Ta2N (P-31m), neutral N vacancy, the lowest of the inequivalent N sites, removed N referred to the pure element | r²SCAN (remark: not checked against measurements) | defect formation enthalpy ΔH_f 3.34 eV
clean molybdenum (110) surface, reaction PhCOOH → C7H5O2* + H* (by C-H scission; PhCOOH = benzoic acid), 1.12 nm² surface unit cell, gas-phase pressure of 10 Pa | transition-state theory on r2SCAN+rVV10 (remark: this method missed its lab check on sticking probabilities; with estimated vibrations) | log10 of the first-order pre-exponential factor for reaction of the adsorbed species in s⁻¹ at 250 °C 12.9 | log10 of the forward rate constant from the adsorbed state (s⁻¹) at 250 °C 4.1
interstitial metal atom, Ge, in a-SiN:H with hydrogen concentration of 20 at.%, net charge +1, mean of per-cell minimum-energy sites | r²SCAN (remark: this method missed its lab check; the glass is a bond-switching model; the guest binds to a flaw of the glass in some cells) | first-neighbour distance of the Ge atom 1.93 Å
a-InGaZnO (In:Ga:Zn = 2:1:1), O atom (bonded to 2 In, 1 Ga and 1 Zn; 3.32 Å from the defect) at an O vacancy holding one H (charge +1; as H on metal; the missing O was bonded to 1 In and 2 Ga; nearest metals Ga at 1.8 Å, In at 2.0 Å, Ga at 2.7 Å, Zn at 3.2 Å and In at 3.3 Å) | HSE06 on r2SCAN geometries (remark: such values missed their lab check; a learned potential made the glass) | ¹⁷O quadrupolar coupling constant C_Q -2.75 MHz